## adsorbed OC(O)CC(O)CFO on Cu(111)
rev-vdW-DF2 results
remark: this method missed its lab check; some starts fell apart, so it may be short-lived
formation energy (against H2O(g), CH4(g), HF(g) and H2(g)): 8.30 eV

## gaseous InEt(hmds), name: (bis(trimethylsilyl)amido)(ethyl)indium
r²SCAN-D4//ωB97X-D3(BJ) results
remark: not checked against measurements
vertical ionization energy: 6.61 eV
adiabatic ionization energy: 5.65 eV
vertical electron affinity: 1.13 eV
adiabatic electron affinity: 1.78 eV
anion vertical detachment energy: 2.10 eV

## amorphous SiO2 surface with an OH density of 4.1 nm⁻², reaction WF6 → WF5* + F* at a full inhibitor layer of bis(dimethylamino)dimethylsilane (bound by SiMe2(NMe2)2 + H* → SiC4H12N* + C2H7N; 2.1 per nm²), 1.45 nm² cell
rev-vdW-DF2//r²SCAN+rVV10 results
remark: not checked against measurements; a product has no bond to the surface, and might desorb; a surface atom is drawn up, over an unknown barrier; one patch of a glass that a learned potential made; the slab has a lower form
reaction energy (from the separated reactants to the adsorbed products): -0.55 eV

## In-Ga-O in the amorphous phase (In:Ga at. ratio 1:1), In atom (bonded to 6 O; 2.91 Å from the defect) at an O vacancy holding two H (charge +2; as one H on metal and a hydroxyl; the missing O was bonded to 1 In and 2 Ga; nearest metals Ga at 1.8 Å, Ga at 1.9 Å, In at 2.4 Å, Ga at 3.4 Å and In at 3.8 Å)
r²SCAN results
remark: such values missed their lab check, which had only other elements; a learned potential made the glass
quadrupole coupling C_Q of ¹¹⁵In: 173 MHz
field-gradient asymmetry η: 0.68

## 180° domain wall on (010) in ferroelectric orthorhombic Pca2_1 Hf0.5Zr0.5O2 with Y substituted for Hf at the wall, with the tetragonal pattern kept and the polar layers in register, cations ordered in planes that alternate along c, charge -1, defect at (0, 0, 0) of the non-polar parent's cell, one defect per 53 Å² of wall, wall moving with oxygen staying in its cation tetrahedron
HSE06 on r²SCAN+rVV10 geometries results
remark: not checked against measurements
barrier for the same area of wall without the defect: 0.145 eV

## the gas-phase ion-pair formation e⁻ + Cu(NH3) → Cu⁻ + NH3⁺ + e⁻
ωB97M-V//ωB97X-D3(BJ) results
remark: not checked against measurements
thermochemical threshold energy at 0 K: 9.54 eV

## V_O in a-In-Zn-O (In:Zn = 1:3), 153-atom sample no. 7, Fermi level at the conduction band minimum, against ½O2
HISS results
remark: a learned potential made the glass; not checked against measurements; corrected for the glass's own relaxation
lowest formation energy plus long-range migration barrier (charge +2): 3.47 eV

## amorphous HfO2 surface with an OH density of 6.7 nm⁻², reaction O-[C3H9Si]* + Hf(MeCp)2Me(OMe) → O-Hf(MeCp)2(OMe)* + [C3H9Si]Me (Hf(MeCp)2Me(OMe) = methoxo(methyl)bis(methylcyclopentadienyl)hafnium) at a full inhibitor layer of (dimethylamino)trimethylsilane (bound by SiMe3(NMe2) + H* → SiC3H9* + C2H7N; 2.5 per nm²), 1.19 nm² cell
ωB97M-V//r²SCAN+rVV10 results
remark: not checked against measurements; a higher saddle may lie on the way; a spectator ligand has slipped on or left its metal; an unconfirmed saddle; one patch of a glass that a learned potential made
transition-state energy (relative to the separated reactants): 2.72 eV
activation barrier (from the adsorbed state): 3.74 eV